| Compound | Space group | System | Method | Remark | ⁶⁹Ga isotropic hyperfine coupling [MHz] | Dipolar hyperfine coupling T(⁶⁹Ga) (A∥ = A_iso + 2T) [MHz] |
|---|---|---|---|---|---|---|
| wurtzite GaN | P63mc | Tc on Ga's site, charge +2, spin 1, about C3v symmetry, nucleus: Ga with 4 N at 1.92 to 2.04 Å, 3.21 Å from the atom with the most spin, mean of 3 alike | PBEsol on HSE06 geometries | the isotropic part lacks core polarization | 42.6 | 3.79 |